HSE06 hybrid DFT run on an O vacancy in amorphous InGaZnO4 (cooled at 270 K/ps), 32 sampled sites that can trap electrons, Fermi level at the conduction band minimum (remark: a learned potential made the glass; not checked against measurements) finished: fraction of sites where charge state +2 has the lowest formation energy = 66 %, fraction of sites where charge state 0 has the lowest formation energy = 34 %
HSE06 hybrid DFT run on doubly H-occupied O vacancy in amorphous indium gallium zinc oxide (In:Ga:Zn = 1:3:2), 8 sampled sites that can trap electrons, Fermi level at the conduction band minimum (remark: a learned potential made the glass; not checked against measurements) finished: fraction of sites where charge state +2 has the lowest formation energy = 100 %